SevenNet-0 (machine-learned potential) predicts that a Ba7 Bi2 Ga1 O2(100) slab in I4/mmm, No. 139 (7.9 Å film) has a surface energy of 0.29 J/m2.
r2SCAN meta-GGA gives Al4 Pt2 Rh1 in R-3m, No. 166 a ΔH_f of -1.13 eV per atom.
HSE06 hybrid DFT gives a Ba1 Ge1 Ir1(100) slab in P4/nmm, No. 129 (6.3 Å film) (remark: doubtful: it includes the strain energy of another functional's geometry) a surface energy of 0.79 J/m2.
HISS gives a S-on-Se substitution (SSe) in P2 Se1 in P21/m, No. 11 (1 in 8) a calculated largest eigenvalue gap in the neighborhood of the Fermi level of 0.848 eV and a calculated gap between the highest occupied and lowest unoccupied levels of 0.848 eV.